Computed values

We ran r²SCAN on CoSbP (P21/c) and found that its modulus of the antimony nuclear quadrupole coupling e²Qq/h is 128 MHz, its highest nuclear quadrupole resonance frequency of antimony is 37.0 MHz, its principal EFG component Vzz at the P site is -6.35 ×10²¹ V/m² and its EFG asymmetry parameter η at the P site is 0.31.
When TbPS (No. 62) is calculated with HSE (remark: 4f levels left out), the computed smallest direct gap is 0.97 eV.
We ran r²SCAN on Mg3Ga2Sn2 (No. 12) and found that its resistivity–mean free path product along the worst axis is 29.4 ×10⁻¹⁶ Ω m².
When W7Mn (No. 166) is calculated with r²SCAN, the W 5d orbital occupancy per atom is 5.0, the occupied W 5d band centre relative to EF is -2.98 eV, the Mn 3d orbital occupancy per atom is 5.7 and the occupied Mn 3d band centre relative to EF is -2.40 eV.
We ran r²SCAN+rVV10 on C15H12S4 (P21212) and found that its C44 is 6.4 GPa, its C55 is 4.2 GPa and its C66 is 5.6 GPa.
We ran r²SCAN on Ni3GeP (No. 8) and found that its Ni–P nearest-neighbor distance is 2.23 Å and its Ni–Ge nearest-neighbor distance is 2.35 Å.
When Sr2MnPdO6 (No. 148) is calculated with r²SCAN+U, the rigidity modulus is 66.8 GPa, the modulus of elasticity in tension is 177 GPa, the Poisson's ratio ν is 0.32, the calculated density is 6.14 g/cm^3, the B is 164 GPa and the universal anisotropy index (5G_V/GR + KV/KR − 6) is 0.48.
When LuFeB4 (No. 55) is calculated with r²SCAN, the unscreened plasma frequency is 2.25 eV, the Fermi-surface rms average of vF is 3.10 ×10⁵ m/s, the interconnect figure of merit ρλ is 31.5 ×10⁻¹⁶ Ω m², the ħω_p,min is 1.77 eV, the maximum plasma frequency is 2.50 eV and the ρλ product along the best axis is 26.0 ×10⁻¹⁶ Ω m².